Computed values

[r2SCAN+rVV10] ordered AlSb0.75As0.25 (P-43m, #215): highest mode slope = 5.3 cm-1/GPa, highest mode Gruneisen parameter = 0.90, least Gruneisen parameter of modes from 50 cm-1 = -1.7, bulk modulus = 61 GPa
[r2SCAN + SOC] Ca3Mg2Cu2As4 (P-3m1) (remark: The undoped crystal's own electrons and holes change the coefficient by 10 μV/K or more up to 10¹⁸ per cm³ at 600 K and up to 10¹⁹ at 900 K, and the second set's often at heavier doping and lower temperature too. Those values hang on the gap, and on giving electrons and holes the same relaxation time. r2SCAN usually makes a gap too narrow. HSE06 gives these bands a gap of 0.87 eV): undoped Seebeck coefficient (300 K) = 226 μV/K, undoped Seebeck coefficient (600 K) = 136 μV/K, undoped Seebeck coefficient (900 K) = 104 μV/K
[HSE06 + SOC] Ag3PO4 (C2/c, #15): undoped carriers of each sign (900 K) = 2.3e+15 per cm³
[r2SCAN + SOC] alpha-GaTe, mobile holes (h⁺): Seebeck coefficient at 900 K (doping 1e+18 per cm³) = 609 μV/K, Seebeck coefficient at 900 K (doping 1e+19 per cm³) = 414 μV/K, Seebeck coefficient at 900 K (doping 1e+20 per cm³) = 220 μV/K, Seebeck coefficient at 900 K (doping 1e+21 per cm³) = 70 μV/K